{"compound": "PbLi2K2O4", "space_group": "C2/m", "system": "neutral F in an interstitial position (F_i), 27-atom cell, μ_i = μ_i(pure element)", "method": "HSE06", "remark": "doubtful: it includes the strain energy of another functional's geometry", "defect formation energy [eV]": -0.53}
{"compound": "Nb6Mo5Al", "space_group": "Immm", "method": "HSE06", "remark": "doubtful: it includes the strain energy of another functional's geometry", "energy of formation [eV per atom]": -0.19}
{"compound": "alpha-germanium monotelluride", "space_group": "R3m", "system": "Na dopant on a Ge site (Na_Ge), 1 out of 16", "method": "HSE06", "calculated widest gap near the Fermi level [eV]": 0.840, "calculated gap between filled and empty levels [eV]": 0.000, "expt.": "undoped GeTe (R3m): optical gap 0.8 eV (crystalline, approximate absorption edge, probably Burstein-shifted above the true gap)"}
{"compound": "rhombohedral barium titanium oxide", "method": "HSEsol", "calculated widest gap near the Fermi level [eV]": 3.859, "calculated gap between filled and empty levels [eV]": 3.859, "expt.": "BaTiO3 (tetragonal, P4mm): band gap 3.3 eV"}
{"compound": "PtLa2Si2", "space_group": "C2/m", "system": "(010) surface, 4.3 Å thick film", "method": "SevenNet-0 (machine-learned potential)", "surface energy [J/m²]": 0.92}
{"compound": "Ti4VIr3", "space_group": "I4/mmm", "system": "(100) surface, 6.5 Å film", "method": "PET-OMat-S (machine-learned potential)", "surface energy [J/m²]": 2.05}
{"compound": "TaSn3S7Se", "space_group": "P3m1", "method": "r2SCAN", "density of states within about 0.4 eV of the Fermi level [states/eV per atom]": 0.182}
{"compound": "V4Ru4Ni5", "space_group": "I4/m", "system": "(100) surface, 4.6 Å film", "method": "r2SCAN", "density of states within about 0.2 eV of the Fermi level [states/eV per atom]": 0.929}
{"compound": "CsGaSe2", "space_group": "C2/c", "system": "As substituting for Se, 1 in 16", "method": "PBEsol", "substitution energy [eV]": 2.10}
{"compound": "CoHf3", "space_group": "Cmcm", "method": "HSE06", "density of states within about 0.4 eV of the Fermi level [states/eV per atom]": 0.815}
{"compound": "Zn4Pt8Sc15Zr", "space_group": "R3m", "method": "r2SCAN+rVV10", "density of states within about 0.4 eV of the Fermi level [states/eV per atom]": 0.640}
{"compound": "SrRuAgP", "space_group": "P4/nmm", "system": "(100) surface, 6.0 Å film", "method": "r2SCAN", "work function [eV]": 3.71}
{"compound": "Mo3TiS4Se4", "space_group": "P3m1", "system": "neutral Se vacancy (V_Se) (site 1 of 4), 36-atom supercell", "method": "r2SCAN", "density of states within about 0.4 eV of the Fermi level [states/eV per atom]": 0.184}
{"compound": "As4Sb4TeSe5", "space_group": "P2/m", "method": "PET-MAD-S 1.6 (machine-learned potential)", "remark": "doubtful: it includes the strain energy of another functional's geometry", "energy of mixing from As2Sb2Te3 and As2Sb2Se3 in the R-3m structure [meV/atom]": 16.50}
{"compound": "NiPt3", "system": "(100)-oriented film, ca. 8 Å thick, outermost nickel exchanged for cobalt", "method": "PBEsol+DMFT", "calculated band gap [eV]": 0.00}
{"compound": "FeCu2GeSe4", "space_group": "Fmm2", "system": "Ga dopant on a Ge site (Ga_Ge), 1 out of 4", "method": "SevenNet-l3i5 (machine-learned potential)", "substitution energy [eV]": -0.90}
{"compound": "CdLiRbS2", "space_group": "C2/m", "system": "(010) surface, 6.3 Å thick film", "method": "HSE06", "mean distance to the nearest neighbour [Å]": 2.554, "distance between the film's outermost nuclei [Å]": 4.633, "shortest distance between two atoms [Å]": 2.287}
{"compound": "LaSeO3F", "space_group": "P21/m", "system": "(001) surface, 13.4 Å film", "method": "HSE06", "mean distance to the nearest neighbour [Å]": 1.900, "distance between the film's outermost nuclei [Å]": 12.26, "shortest distance between two atoms [Å]": 1.682}
{"compound": "tetrapotassium cadmium hexachloride (K4CdCl6)", "space_group": "R-3c", "system": "neutral Cl vacancy (V_Cl), 44-atom supercell", "method": "HSE06", "calculated widest gap near the Fermi level [eV]": 3.264, "calculated gap between filled and empty levels [eV]": 1.358, "net spin moment of the cell [μB]": 1, "largest spin moment on one atom [μB]": 0.280}
{"compound": "MgSiO3 post-perovskite", "space_group": "Cmcm", "system": "(110) surface, 10.3 Å film", "method": "HISS", "remark": "doubtful: it includes the strain energy of another functional's geometry", "surface energy [J/m²]": 1.63}
{"compound": "TaNiP", "space_group": "Pnma", "system": "(100) surface, 6.0 Å film", "method": "PBEsol", "surface energy [J/m²]": 2.76}
{"compound": "Cu2SiSSe2", "space_group": "Cmc21", "system": "(100) surface, 17.0 Å thick film", "method": "HSE06", "mean distance to the nearest neighbour [Å]": 2.244, "distance between the film's outermost nuclei [Å]": 15.40, "shortest distance between two atoms [Å]": 2.197}
{"compound": "silver orthosilicate (Ag4SiO4)", "space_group": "P42/n", "system": "(001) surface, 9.3 Å thick film", "method": "PBEsol", "ionization potential [eV]": 6.23}
{"compound": "zinc-blende GaSb", "space_group": "F-43m", "system": "Ag substituting for Ga, 12.5% Ag", "method": "r2SCAN+D3(BJ)", "calculated gap between filled and empty levels [eV]": 0.000}